Calculated properties

[r²SCAN+U] Mg2CrF6 [P42/mnm]: theoretical density = 3.47 g/cc
[r²SCAN] Ba2LaPt4Sn3 [P-4m2]: theoretical density = 10 g/cc
[r²SCAN] Ni3Pd13 [Amm2]: theoretical density = 11.3 g/cc
[r²SCAN+U] Ba2NiMnClF7 [P21/m]: theoretical density = 4.79 g/cc
[r²SCAN] NdGa6 [P4/nbm]: theoretical density = 6.79 g/cc
[r²SCAN+rVV10] Ag(O2)2F [C2/m]: theoretical density = 3.82 g/cc
[r²SCAN+rVV10] Na4P2Se6 [Cmce]: theoretical density = 3.40 g/cc
[r²SCAN+rVV10] CaYCuTe3 [Cmcm]: theoretical density = 5.67 g/cc
[r²SCAN] La2Ir3CuAs4 [P-4m2]: theoretical density = 10.8 g/cc
[r²SCAN] β-BaCu4S3: theoretical density = 5.64 g/cc
[r²SCAN+rVV10] C13H14N2 [P-1]: theoretical density = 1.26 g/cc
[r²SCAN+U] AuCr(SO4)2 [C2/m]: theoretical density = 4.31 g/cc
[r²SCAN+rVV10] Na2U3S8 [C2/m]: theoretical density = 4.78 g/cc
[r²SCAN+U] CaAg2NiF6 [Pmmn]: theoretical density = 4.88 g/cc
[r²SCAN] SrAu5Ga [I-4m2]: theoretical density = 13.7 g/cc
[r²SCAN] ZnPdGaO4 [C2/m]: theoretical density = 6.60 g/cc
[r²SCAN] cubic Laves phase NpFe2: theoretical density = 12.3 g/cc
[r²SCAN] Cu3Cr(PO4)4 [Pm]: theoretical density = 3.62 g/cc
[r²SCAN] Co3Al [Pmmn]: theoretical density = 7.49 g/cc
[r²SCAN] Mg2AgSn2 [Cmmm] (remark: elastically unstable): theoretical density = 5.86 g/cc
[r²SCAN] SrPd2S3 [P41212] (remark: elastically unstable): theoretical density = 4.76 g/cc
[r²SCAN] TiMnRuSi [F-43m]: theoretical density = 7.56 g/cc
[r²SCAN] Sr2LaCu4O8 [Cmmm] (remark: elastically unstable): theoretical density = 5.85 g/cc
[r²SCAN] Sr6ZnNb2O12 [C2/m]: theoretical density = 5.32 g/cc